{"compound": "tetragonal Ag2BeSiS4", "space_group": "I-4, tetragonal", "system": "(101) facet", "method": "DFT-r2SCAN", "surface formation energy [J/m²]": 0.47}
{"compound": "monoclinic Hf5ZrN4", "space_group": "C2/m, monoclinic", "method": "DFT-r2SCAN", "surface energy γ of the lowest-energy face in its most stable termination at the nitrogen-rich limit [J/m²]": 1.69}
{"compound": "monoclinic Ca3MoO6", "space_group": "P2_1/c, monoclinic", "system": "(100) facet", "method": "DFT-r2SCAN", "surface formation energy [J/m²]": 1.03}
{"compound": "orthorhombic Li6ZnGa2", "space_group": "Cmcm, orthorhombic", "system": "(110) facet", "method": "RPBE", "O adsorption energy (RPBE) [eV]": -1.63}
{"compound": "Cu3Au-type Ni3Sn", "method": "DFT-r2SCAN", "crystal density [g/cm^3]": 9.76, "energy above the convex hull of competing phases [meV atom⁻¹]": 6, "cohesive energy [eV per atom]": 4.43, "density of states at the Fermi energy [per eV per atom]": 0.53}
{"compound": "tetragonal Ta5W4", "space_group": "I4/mmm, tetragonal", "system": "(001) facet", "method": "DFT-r2SCAN", "work function [eV]": 4.00}
{"compound": "AcN", "space_group": "P63mc", "method": "DFT-r2SCAN", "formation energy from the elements [eV per atom]": -1.29}
{"compound": "tetragonal MgZnTe2", "space_group": "P-4m2, tetragonal", "system": "neutral vacancy on the magnesium sublattice (V_Mg), Mg-rich conditions", "method": "r²SCAN+rVV10", "formation enthalpy [eV]": 3.99}